At the r2SCAN+rVV10 level, RbBa₄Sb₃O (No. 140) shows a hole eff. mass (ab plane) of 0.79 mₑ and a hole effective mass along the c axis of 3.8 mₑ. At the r2SCAN level, RuIrGa₂ (No. 123) shows a magnitude of the Ga quadrupole coupling constant of 4.17 MHz and a Ga NQR frequency ν_NQR (highest line) of 2.36 MHz.